Simulation summary

Crystal  Symmetry  Case  Method  Remark  Log10 of the solubility in S atoms per host atom (100 °C)  Log10 of the solubility in S atoms per host atom (400 °C)  Log10 of the solubility in S atoms per host atom (800 °C)
cubic AlSc  Pm-3m, cubic  sulfur interstitial (S(i)), p(H2S) = p(H2) = 1 bar, assuming no compound formation  r2SCAN  not checked against measurements; beyond the dilute limit, so only a formal value  1.0  -0.7  -1.3
cubic Ta (tantalum)  Im-3m, cubic  one sulfur atom captured by a single vacancy, vacancies in thermal equilibrium, H2S and H2 partial pressures of 1 bar each, neglecting compound formation  PBEsol on rescaled r²SCAN geometries  not checked against measurements  -4.6  -3.2  -2.4